r2SCAN run on Mo2Ni3Au3 (Pmmn) finished: density = 13.92 g/cm³, mean distance to the nearest neighbour = 2.548 Å, lattice constant a = 3.950 Å, lattice constant b = 7.840 Å, lattice constant c = 7.388 Å, mean distance from the Ni site to its 12 nearest neighbours = 2.649 Å
evGW0@PBEsol run on Li2CdSiSe4 (Pmn21) finished: onset of strong absorption (10 per μm) = 4.256 eV, reflectance at 589 nm = 15.44 %, refractive index at 589 nm = 2.294, extinction coefficient at 589 nm = 0.000, refractive index at 193 nm = 2.517, extinction coefficient at 193 nm = 1.345